β-Ga2O3 in C2/m, Mn on Ga's site, charge 0, spin 2, on the Ga site with 6 O at a mean 2.00 Å, about C1 symmetry, nucleus: O with 2 Ga at 1.81 to 1.90 Å and 1 Mn at 2.07 Å, 2.07 Å from the atom with the most spin | DD-PBE0 on HSE06 geometries | Fermi contact hyperfine coupling a_iso of ¹⁷O -16.0 MHz | anisotropic ¹⁷O hyperfine coupling constant b (A∥ = a + 2b) -2.41 MHz | ∫(ρ↑ − ρ↓) dV over the atom's Voronoi cell 0.084 electrons
Si₂N₂O (disilicon dinitride oxide) in Cmc2₁, hydrogen in an interstitial position paired with silicon-site aluminum (Hᵢ–Al(Si)), charge -1, spin 1/2, about C1 symmetry, nucleus: O with 2 Si at 1.61 to 1.63 Å, 2.46 Å from the atom with the most spin | r²SCAN on HSE06 geometries (remark: this charge is never the stable one; in a test radical the isotropic part was over 25% off the all-electron value) | Fermi contact hyperfine coupling a_iso of ¹⁷O -18.1 MHz | anisotropic ¹⁷O hyperfine coupling constant b (A∥ = a + 2b) -3.94 MHz
wurtzite zinc oxide, oxygen-site nitrogen (NO), charge 0, spin 1/2, about Cs symmetry, nucleus: O with 4 Zn at 1.98 to 1.99 Å, 3.14 Å from the atom with the most spin | PBEsol on HSE06 geometries (remark: its structure isn't quite that of the measured centre) | Fermi contact hyperfine coupling a_iso of ¹⁷O -7.26 MHz | anisotropic ¹⁷O hyperfine coupling constant b (A∥ = a + 2b) -9.11 MHz | ¹⁷O C_Q -0.85 MHz | ∫(ρ↑ − ρ↓) dV over the atom's Voronoi cell 0.055 electrons
monoclinic hafnia, hafnium-site copper (CuHf), charge +1, spin 1, about C1 symmetry, nucleus: O with 3 Hf at 2.07 to 2.17 Å and 1 O at 2.30 Å, 4.97 Å from the atom with the most spin | PBEsol on HSE06 geometries (remark: a lower, rearranged state exists; the ground state is unsure) | Fermi contact hyperfine coupling a_iso of ¹⁷O -15.1 MHz | anisotropic ¹⁷O hyperfine coupling constant b (A∥ = a + 2b) -20.5 MHz | ¹⁷O C_Q -3.57 MHz | ∫(ρ↑ − ρ↓) dV over the atom's Voronoi cell 0.260 electrons
monoclinic zirconium dioxide in P2₁/c, zirconium-site magnesium (MgZr), charge -1, spin 1/2, about C1 symmetry, nucleus: O with 3 Zr at 2.03 to 2.18 Å, 2.87 Å from the atom with the most spin | r²SCAN on HSE06 geometries (remark: this charge is never the stable one; in a test radical the isotropic part was over 25% off the all-electron value) | Fermi contact hyperfine coupling a_iso of ¹⁷O -7.30 MHz | anisotropic ¹⁷O hyperfine coupling constant b (A∥ = a + 2b) -7.10 MHz
tetragonal STO, titanium-site magnesium (MgTi), charge -1, spin 1/2, about C1 symmetry, nucleus: O with 2 Ti at 1.88 to 2.03 Å and 2 Sr at 2.63 to 2.66 Å, 2.77 Å from the atom with the most spin | DD-PBE0 on HSE06 geometries (remark: this charge is never the stable one; some of the distortion may be the host's own) | Fermi contact hyperfine coupling a_iso of ¹⁷O -1.49 MHz | anisotropic ¹⁷O hyperfine coupling constant b (A∥ = a + 2b) -3.37 MHz | ¹⁷O C_Q -1.12 MHz | ∫(ρ↑ − ρ↓) dV over the atom's Voronoi cell 0.017 electrons
α-quartz silica in P3₂21, iridium in an interstitial position (Irᵢ), charge +1, spin 1, about C2 symmetry, nucleus: O with 2 Si at 1.61 to 1.62 Å, 3.59 Å from the atom with the most spin, mean of 2 alike | DD-PBE0 on HSE06 geometries | Fermi contact hyperfine coupling a_iso of ¹⁷O -0.60 MHz | anisotropic ¹⁷O hyperfine coupling constant b (A∥ = a + 2b) -0.30 MHz | ¹⁷O C_Q -5.43 MHz | ∫(ρ↑ − ρ↓) dV over the atom's Voronoi cell 0.003 electrons
alpha-Al2O3 in R-3c, C on O's site next to a vacancy of O, charge -1, spin 1/2, about C1 symmetry, nucleus: O with 4 Al at 1.88 to 1.99 Å, 1.95 Å from the atom with the most spin | hybrid DFT (HSE06) | Fermi contact hyperfine coupling a_iso of ¹⁷O -26.8 MHz | anisotropic ¹⁷O hyperfine coupling constant b (A∥ = a + 2b) -3.66 MHz | ¹⁷O C_Q 2.74 MHz | EFG asymmetry (V_xx − V_yy)/V_zz 0.78 | ∫(ρ↑ − ρ↓) dV over the atom's Voronoi cell 0.025 electrons | s-orbital spin population in the atom's PAW sphere 0.003 electrons
ordered Hf₀.₅Zr₀.₅O₂ in Pc, hafnium-site titanium (TiHf), polar orthorhombic phase, Hf and Zr in alternate (001) planes, charge -1, spin 1/2, about C1 symmetry, nucleus: O with 1 Hf at 2.01 Å, 1 Zr at 2.11 Å and 1 Ti at 2.13 Å, 2.13 Å from the atom with the most spin | DD-PBE0 on HSE06 geometries | Fermi contact hyperfine coupling a_iso of ¹⁷O 1.72 MHz | anisotropic ¹⁷O hyperfine coupling constant b (A∥ = a + 2b) -1.51 MHz | ¹⁷O C_Q 1.68 MHz | ∫(ρ↑ − ρ↓) dV over the atom's Voronoi cell 0.013 electrons
InGaZnO4 in P2/m, Li on Zn's site next to Si on Ga's site, Ga and Zn ordered in rows, charge +1, spin 1/2, about C1 symmetry, nucleus: O with 1 Ga at 1.92 Å, 1 Li at 2.02 Å and 1 Zn at 2.03 Å, with the most spin | r²SCAN on HSE06 geometries (remark: in a test radical the isotropic part was over 25% off the all-electron value) | Fermi contact hyperfine coupling a_iso of ¹⁷O -95.5 MHz | anisotropic ¹⁷O hyperfine coupling constant b (A∥ = a + 2b) -114 MHz